Within LDA on r²SCAN+rVV10 geometries, O-for-N substitution at the (10-10) 180° domain wall of wurtzite-structure AlN (the zigzag inversion boundary IDB*, at -2% biaxial strain across the polar axis, charge +1, one defect per 92 Å² of wall, wall moving held flat) (remark: not checked against measurements; uncorrected for its images' field, which can attract the wall) is found to have a barrier for the wall to step through the defect (easier direction) of 3.447 eV, a barrier for the wall to step through the defect (harder direction) of 3.689 eV, a highest overall climb for the wall to pass the defect (easier direction) of 3.854 eV and a highest overall climb for the wall to pass the defect (harder direction) of 3.890 eV.